DFT results

Within PBEsol, GaMn2C MAX phase [P63/mmc] is found to have a formation energy per atom of -0.2 eV atom⁻¹.
ZnBeS2 [Pmc21] was studied in PBEsol, where its formation energy per atom equals -0.9 eV atom⁻¹.
Within PBEsol, Sn5Pb4Si [R3m] is found to have a formation energy per atom of 0.2 eV atom⁻¹.
Within PET-OMAD-S (machine-learned potential), AgCu3Mg4Sb4 [P-43m] is found to have a formation energy per atom of -0.3 eV atom⁻¹.